originally bare wurtzite ZnO(10-10) on which O has been replaced by 2 Cl at 0.7 per nm², recoil ejection of ZnCl from the surface, ZnCl (bridging ligands included) kicked normal to and out of the surface, 2 Zn-O, 1 Zn-Cl and 1 Cl-Zn bonds to the surface, Zn lying 1.71 Å below the top atom, 1.34 nm² lateral cell, 0 K; r²SCAN; average Zn-O bond length to the surface before the kick: 1.96 angstrom; Zn–Cl bond length to the surface before the recoil: 2.48 angstrom; Cl–Zn bond length to the surface before the recoil: 2.41 angstrom; d_Zn–Cl (intragroup, before kick): 2.30 angstrom; Σq_Bader of the group before the kick: 0.65 e; atoms-in-molecules (AIM) charge on the kicked Zn before the impulse: 1.24 e
gas-phase dissociative electron attachment e⁻ + ZrF4(NCMe) → ZrF3(NCMe) + F⁻, NCMe: acetonitrile; ωB97M-V//ωB97X-D3(BJ) (remark: not checked against measurements); thermochemical threshold E_th(0 K): 3.04 eV
SiH₃CH₃(ads) → SiH₂CH₃(ads) + H(ads) on WSi₂(112) (tetragonal, Si termination, Br precoverage 6.4 nm⁻²), surface cell area 1.24 nm²; RPBE//rev-vdW-DF2 (remark: the layer has a lower arrangement that the search missed; the surface itself rearranges; it binds differently on the clean surface); TS energy shift, covered minus clean surface, gas-referenced: 1.17 eV
ferroelectric o-phase (Pca21) Hf₀.₅Zr₀.₅O₂ (001) layer between two grounded N-terminated VN (111) contacts, 8 cation layers, ordered alloy, rock-salt VN strained to match the film, abrupt interfaces, single domain, polarization referenced to cubic fluorite; PBEsol with a finer k-mesh on r2SCAN+rVV10 geometries (remark: the same calculation in r2SCAN+rVV10 missed its lab check; an electrode reconstructed; sensitive to spin; includes any change in the interface's bonding); switching-induced shift of the electron injection barrier (P away from minus toward the electrode): -1.42 eV
aqueous conversion of [Pt(C3H3O4)(H2O)3]⁺ (square planar, singlet, ligand bound by 1 carboxyl O, protonated at carboxyl O) to [Pt(C3H3O4)(H2O)2]⁺ (square planar, singlet, ligand bound by 2 carboxyl O, protonated at carboxyl O), balanced by liquid water; ligand, in any protonation state: malonate; ωB97M-V/SMD//B3LYP-D4 with no outer waters (remark: not checked against measurements); standard Gibbs energy change at 25 °C: 2.8 kJ mol⁻¹
reaction Ru(C2H5)Cp(CO)2* → Ru(C2H5)Cp(CO)* + CO* on Ru(0001) precovered with 7.5 NH per nm², surface cell area 1.59 nm²; harmonic transition-state theory on r2SCAN+rVV10//rev-vdW-DF2 (remark: the same calculation in rev-vdW-DF2 missed its lab check on clean surfaces' barriers; the layer has a lower arrangement that the search missed; may be too fast, as any rise to the separated fragments isn't counted); log10 of the forward rate constant in s⁻¹ at 200 °C: 12.4; log10 of the forward rate constant in s⁻¹ at 300 °C: 12.5; log10 of the forward rate constant in s⁻¹ at 400 °C: 12.6; decadic logarithm of the reactive sticking coefficient at 300 °C in the absence of blocking by the layer: 0.0
Y₂O₃ glass, one H2 molecule, lowest-energy site in one cell, centered 1.78 Å from the nearest atom of the pristine glass, shortest contact H–O 1.99 Å; r2SCAN on r2SCAN+rVV10 geometries (remark: not checked against measurements; a learned potential made the glass; bonds of the glass change; for the intact gas, which may also react with the glass; counted from a lower form of the glass); solution energy (relative to the free gas, negative if bound): 0.13 eV
Al₂O₃/4H-SiC(0001), O atom (bonded to 4 Al at 1.84 to 2.20 Å; 4.3 Å from the defect's centre; 3.1 Å into the amorphous Al2O3 from the interface at the Si face (0001) of 4H-SiC) at an O vacancy (charge +2; 5.3 Å into the amorphous Al2O3 from the interface at the C face (000-1) of 4H-SiC) in a stack; PBEsol ΔSCF on HSE06 geometries (remark: atoms' shifts narrowly missed their lab check; one small model of the interface; includes a wider rearrangement of the stack); screening contribution to the O 1s binding-energy shift with respect to the average inside the a-Al₂O₃ without the defect: -0.34 eV
amorphous oxide with a metal composition of In:Ga:Zn = 1:3:6, O atom (neighbours Ga at 1.83 Å (which has 4 O), Ga at 1.89 Å (4 O), In at 2.25 Å (6 O)), undefected host, quenched structure no. 5, broadening width 1 eV, energies corrected to reproduce the experimental peak in ZnO; LAK with a full core hole on r2SCAN geometries (remark: not checked against measurements; a learned potential made the glass); O K-edge XANES peak height (absolute cross section, peak 1 of 2): 1.20 Mb; σ_peak (O K-edge, 2nd of 2 peaks): 0.36 Mb
orthorhombic HfO₂ [Pca2₁], pair made of a N-for-O substitution and a Ta-for-Hf substitution, charge state +1, total spin 1/2, O site with CN = 3 (avg. O–Hf 2.10 Å), point group ≈ C1; PBEsol on HSE06 geometries (remark: the electron may be partly the host's own); spin population summed over all Hf atoms: 0.00 electrons; spin population summed over all N atoms: 0.73 electrons; spin population summed over all O atoms: 0.28 electrons; spin population summed over all Ta atoms: -0.01 electrons
gas-phase ion-pair formation e⁻ + AlMe3(thf) → AlMe3⁻ + THF⁺ + e⁻, thf: tetrahydrofuran; CCSD(T)//ωB97X-D3(BJ) (remark: not checked against measurements); thermochemical threshold E_th(0 K): 10.45 eV
amorphous In-Ga oxide (In:Ga = 1:2), O atom (of a hydroxyl; neighbours Ga at 1.87 Å (which has 4 O), In at 2.17 Å (6 O); H at 1.016 Å; 1.02 Å from the defect) at interstitial H (charge +1; as a hydroxyl; nearest metals Ga at 2.3 Å, In at 2.5 Å, Ga at 2.7 Å, Ga at 2.8 Å and In at 3.1 Å), 1 eV broadening, energy scale calibrated to ZnO's measured peak; r2SCAN with half a core hole (remark: such values missed their lab check; a learned potential made the glass); O K-edge XANES onset energy at σ = 0.25 Mb: 533.71 eV; centre of gravity of the oxygen K-edge X-ray absorption spectrum over 528–548 eV: 540.23 eV; 1st peak energy in O K-XANES (of 3 peaks): 535.1 eV; O K-edge NEXAFS peak energy (2nd peak out of 3): 541.0 eV; energy of the 3rd of 3 peaks in the O K-edge XAS spectrum: 546.6 eV
Al(EtCp)Cl adsorbed on Al/Ru-terminated RuAl(110); optB88-vdW//rev-vdW-DF2 (remark: the same calculation in rev-vdW-DF2 missed its lab check; an adsorbate's ring lies on the surface, and has nearly left its metal; some starts fell apart, so it may be short-lived); reaction energy to form it from solid aluminum and gaseous CH₄, HCl and H₂: 2.82 eV
amorphous In-Zn-O with In:Zn = 5:1, O atom (bonded to 3 In; to 4 In without the defect; 2.79 Å from the defect) at an O vacancy holding one H (charge +1; as H on metal; the missing O was bonded to 4 In; nearest metals In at 2.0 Å, In at 2.3 Å, In at 2.5 Å, In at 2.9 Å and Zn at 3.4 Å); r²SCAN (remark: not checked against measurements; a learned potential made the glass; without the cell's charged background, about 0.2 eV higher per unit of positive charge; with the core hole its sign may differ); initial-state O 1s binding energy relative to the average for oxygen in the defect-free film: 0.18 eV; defect-induced initial-state shift in the O 1s binding energy of the same atom: -0.17 eV
pristine GaN(10-10), ordered monolayer of the carboxylic acid C19H38O2 (R-COOH → RCOO* + H*, R = octadecyl, H* on a surface anion), 2.43 molecules per square nanometre, with 2 in the computational cell; rev-vdW-DF2 (remark: not checked against measurements); per-molecule reaction energy ΔE_r (from the uncoated surface and gaseous reactant, ΔE_r < 0 favorable): -4.73 eV; grafting energy per unit area from the vapour onto the ungrafted surface (negative = favourable): -11.5 eV/nm²
bare NiSi(010), in the setting Pnma, whose b is the shortest axis, C atom (bonded to 2 H, O and C; one of 4 alike) of intact adsorbed Si(OEt)4, coverage 0.44 per nm²; RPBE ΔSCF on r2SCAN+rVV10 geometries (remark: not checked against measurements; the thin slab distorts; the surface is metastable, as it has a lower form); core-level C 1s binding-energy shift (relative to C bonded to 2 H, O and C in gaseous Si(OEt)4, after adding the adsorbate-free surface's work function): -0.08 eV
amorphous Ga-Zn oxide (Ga:Zn = 5:1), O atom (bonded to 3 Ga and 1 Zn; to 2 Ga and 1 Zn without the defect; 3.51 Å from the defect) at interstitial H (charge -1; as a hydroxyl; nearest metals Ga at 2.4 Å, Ga at 2.5 Å, Ga at 2.9 Å, Ga at 3.0 Å and Ga at 3.2 Å); HSE06 on r2SCAN geometries (remark: such values missed their lab check; a learned potential made the glass; metals trap two of the electrons; includes a lasting rearrangement of the glass); ¹⁷O C_Q: -2.77 MHz
reaction 2 Ni(EtCp)2(g) + 9/2 [AlH(CH3)2]2(g) → Ni2Al3(s) + 6 Al(CH3)3(g) + 4 cyclo[C(CHCH3)CHCHCHCH](g) + 13/2 H2(g); r2SCAN+rVV10//rev-vdW-DF2 (remark: this method missed its lab check, putting depositions too far uphill); ZPE-uncorrected reaction energy (electronic energies only): 4.29 eV; Gibbs free energy of reaction at 200 °C and 1 bar partial pressure of each gas: -3.37 eV; Gibbs free energy of reaction at 300 °C and 1 bar partial pressure of each gas: -4.77 eV; Gibbs free energy of reaction at 400 °C and 1 bar partial pressure of each gas: -6.17 eV
amorphous oxide with a metal composition of In:Ga:Zn = 10:1:1, In atom (bonded to 5 O; 2.78 Å from the defect) at an O vacancy holding two H (charge +2; as one H on metal and a hydroxyl; the missing O was bonded to 3 In and 1 Ga; nearest metals Ga at 1.8 Å, In at 2.2 Å, In at 2.5 Å, In at 2.8 Å and In at 3.6 Å); r²SCAN (remark: such values missed their lab check, which had only other elements; a learned potential made the glass; includes a lasting rearrangement of the glass; the sign means little, as η is near 1); ¹¹⁵In quadrupole coupling C_Q (eQV_zz/h): 133 MHz; asymmetry parameter η of the electric field gradient tensor: 0.95
α-cristobalite SiO2(101) with 4.9 single silanols per nm², band of the symmetric C-H stretch of CH3 bonded to Si (3 modes per cell) at the reacting site before the step O-SiMe3* + MgCp2 → O-Mg(C5H5)* + Si(C5H5)Me3 (earlier: SiMe3(NMe2) binds at O-H and loses NMe2 as HNMe2), 1.6 nm² cell; r2SCAN+rVV10 (remark: not checked against measurements); out-of-plane IR intensity per cell: 2.2 km/mol
2H-MoSe2 [P63/mmc], Pt on Mo's site; HSE06 (remark: spin-orbit coupling matters here, and is left out; less sure for a partly filled d or f shell); charge-state transition level (0/1+) referenced to the VBM: 0.14 eV; charge-state transition level (0/1+) under the CBM: 1.27 eV; charge-state transition level (1-/0) referenced to the VBM: 0.69 eV; charge-state transition level (1-/0) under the CBM: 0.73 eV
vapor-phase SiCl₂ insertion into a bond of B(CH₃)₃ producing CH₃B(CH₃)SiCl₂CH₃; r2SCAN-D4//ωB97X-D3(BJ); enthalpy change from reactants to products at 298 K: -148.0 kJ mol⁻¹
SiCl₃⁻ + OAc channel of dissociative attachment to SiCl₃(OAc) in the gas phase; CCSD(T)//ωB97X-D3(BJ) (remark: not checked against measurements); thermochemical threshold E_th(0 K): 2.18 eV
reaction Al(N(CH3)2)2(dmap)* → Al(N(CH3)2)2* + dmap* on Al/Cu-terminated η2-CuAl(001) (axes b < c < a), dmap: 1-dimethylamino-2-propoxide; optB88-vdW//rev-vdW-DF2 (remark: this method puts whole depositions too far uphill); surface reaction energy ΔE, each adsorbate in its own cell: 0.02 eV
Pd diffusion along the Σ5 (310)[001] symmetric tilt grain boundary in fcc Rh; RPBE (remark: the same calculation in r2SCAN missed its lab check; may depend on the cell's width); activation energy for diffusion along [001] (including any defect formation energy): 1.55 eV; activation energy for diffusion along [1-30] (including any defect formation energy): 1.66 eV; change in diffusion activation energy from bulk to boundary (direction of lowest activation energy): -1.76 eV; segregation-corrected activation energy difference, Q_gb + E_seg − Q_bulk (easiest direction): -2.11 eV
short-circuited metal-insulator-metal stack (metal: Pt(111), insulator: wurtzite Al₀.₆₇Sc₀.₃₃N(0001)), 8 cation planes thick, ordered alloy with zigzag chains of the rarer cation, fcc Pt strained to fit the film, single domain, with In in place of all the outermost cations at its top interface; PBEsol on r2SCAN+rVV10 geometries (remark: not checked against measurements; an interface reacted); areal energy difference ΔE/A (polarised up minus polarised down): -1.50 J m-2
Ge-centred dangling bond with Si₂Ge back-bonds near the SiO₂/Si₀.₂₅Ge₀.₇₅(001) interface with Si₀.₂₅Ge₀.₇₅ at its own relaxed lattice constant, 0.9 Å into the Si0.25Ge0.75 from interface 1, total charge 0, reaction: Ge-H + H′2 → Ge-H′ + HH′; HISS (remark: one path at one site in one model; the same calculation in HSE06 missed its lab check); E(initial) w.r.t. isolated passivated site (q = 0) + gas-phase H₂: 0.03 eV; transition-state energy relative to the isolated neutral passivated site and gas-phase H₂: 3.26 eV
oxygen monovacancy in the near-interface region of HfO₂/SiO₂ on (001) Si₀.₇₅Ge₀.₂₅ under Si-matched in-plane strain, depth 0.9 Å into a-SiO₂ above interface 1, the upper Si₀.₇₅Ge₀.₂₅(001) face, bonded to 2 Si; HISS (remark: one site in one model; shallow levels aren't counted); charge state stable throughout the band gap of Si₀.₇₅Ge₀.₂₅: 0.00 e
NHNH adsorbed on Ir(100); rev-vdW-DF2; d(N_ads–Ir_surf), shortest: 2.08 angstrom; N-H bond length of the adsorbed species: 1.03 angstrom; N–N bond length in the adsorbate: 1.45 angstrom
R3m InGaZnO₄ with 11.1% of the Zn atoms replaced by Mn (1.4×10²¹ cm⁻³), layered Ga/Zn ordering, periodically repeated neutral impurities, r2SCAN lattice of the pure host crystal, spin-orbit coupling not included; HSE06 on r2SCAN geometries (remark: not checked against measurements); total magnetic moment per dopant: 5 μ_B; local magnetization on Mn: 4.53 μ_B; spin magnetic moment on the atoms coordinating Mn: 0.14 μ_B
amorphous oxide with a metal composition of In:Ga:Zn = 2:1:3, O atom (neighbours Ga at 1.85 Å (which has 4 O), Zn at 1.99 Å (4 O), Zn at 2.05 Å (4 O), Zn at 2.06 Å (4 O)), undefected host, quenched structure no. 3, broadening width 1 eV, energies corrected to reproduce the experimental peak in ZnO; r2SCAN with a full core hole (remark: not checked against measurements; a learned potential made the glass); O K-edge XANES peak height (absolute cross section, peak 1 of 2): 1.44 Mb; σ_peak (O K-edge, 2nd of 2 peaks): 1.13 Mb
free-standing BiOCl monolayer with an Cl adatom; r2SCAN+rVV10 (remark: not checked against measurements); neutral defect formation energy referenced to Cl₂ gas: 0.83 eV